First-principles data

formula	space group	case	theory	calculated band gap [eV]
rhombohedral PbMnI₄	R3̄m	-	r2SCAN+rVV10	2.1
cubic RbAu	Pm3̄m	with the lattice vectors of CsAu	RPBE	1.1